Computed values

Sn5Te7 (C2/m, monoclinic) by r²SCAN+rVV10 (remark: with most of the surface rearranged) -> elongation of the equilibrium crystal habit 1.28, particle flatness (Wulff model) 1.237, proportion of the equilibrium particle surface occupied by the dominant facet type 25 %, mean surface energy of the equilibrium morphology 0.32 J/m2, nanoparticle formation energy (size 5 nm) -0.117 eV atom⁻¹, Wulff crystal sphericity 0.92
tetragonal zircon BiVO4 (I41/amd), (301) surface by r2SCAN -> surface energy per unit area 0.45 J/m2
CuTi7(CO3)16 (P-1, triclinic) by r2SCAN (remark: the magnetic order is undecided) -> net magnetization 0.04 Bohr magnetons per atom
ZrTa2B4 (Immm, orthorhombic), (107)-oriented surface by r2SCAN -> surface energy per unit area 3.61 J/m2
La2Mn3ZnGe4 (P42/mcm) by r2SCAN -> formation energy -0.62 eV atom⁻¹
Y3AsTe3 (P2_1/m, monoclinic) by r²SCAN+rVV10 -> volume 31.3 Å3/atom
CaSnO3 (R-3) by a fit to the RPA's screening (on r²SCAN's bands) -> range-separation parameter μ 1.42 Å⁻¹
AgAlSeS (Cc) by an optimally tuned hybrid (PBE-based, with a spin-orbit correction) -> calculated Eg^dir − Eg (optimally tuned hybrid) 0.00 eV